First-principles data

[DFT-LDA] tantalum mononitride, (11-20) film, around 7 angstroms thick, outermost tantalum swapped out for niobium: work function φ = 4.3 eV
[optB88-vdW] RhPb2 (I4/mcm), (101) face, thickness t = 8.8 Å: work function φ = 4.1 eV